Computed values

wurtzite AlN in P6_3mc, no. 186, Be-S pair (BeAl–SN), charge 0, atom: Be with 3 N at 1.76 to 1.77 Å and 1 S at 2.12 Å, part of the defect by PBEsol ΔSCF on r2SCAN geometries (remark: such values missed their lab check, which had only other elements) → ΔE_B(Be 1s) relative to Be_Al (q = -1) 0.40 eV